TASK predicts that a regular Si atom (as a self-trapping site) near the interface of amorphous SiO2 on amorphous InGaZnO4 (0.4 Å into the amorphous SiO2 from interface 2, at a site bonded to 4 O) (remark: one site in one model; shallow levels aren't counted) has a thermodynamically stable charge state for all Fermi levels in the gap of amorphous InGaZnO$_4$ of 0.00 e.